First-principles data

Task: estimate the DFT-LDA result for In2AsSb in P4/nmm, No. 129 (orthorhombic Pmmn starting cell) (remark: doubtful: it includes the strain energy of another functional's geometry).
Answer: ΔE relative to P4/nmm -0.11 meV atom⁻¹

Q: What does PET-OMat-S (machine-learned potential) give for SnS in Pmn21, No. 31 (remark: doubtful: it includes the strain energy of another functional's geometry)?
A: The ΔE relative to P4/nmm is -95.45 meV atom⁻¹.

Q: What does rMS-RPBEl give for Zr2Si in Pnma (remark: doubtful: it includes the strain energy of another functional's geometry)?
A: The ΔE relative to P4/nmm is -2.85 meV atom⁻¹.

Q: What does revTPSS give for CoNiCu in I4mm, No. 107 (remark: doubtful: it includes the strain energy of another functional's geometry)?
A: The ΔE relative to P4/nmm is 53.62 meV atom⁻¹.

Q: What does RPA@r2SCAN give for TaPd in Pm-3m?
A: The ΔE relative to P4/nmm is 371.8 meV atom⁻¹.

Task: estimate the r2SCAN+rVV10 result for PbO in F-43m, No. 216.
Answer: ΔE relative to P4/nmm 307.9 meV atom⁻¹

Task: estimate the SCAN result for CoNi in C2/m, No. 12 (remark: doubtful: it includes the strain energy of another functional's geometry).
Answer: ΔE relative to P4/nmm 9.46 meV atom⁻¹

Q: What does AM05 give for half-Heusler VCoGe (remark: doubtful: it includes the strain energy of another functional's geometry)?
A: The ΔE relative to P4/nmm is -358.9 meV atom⁻¹.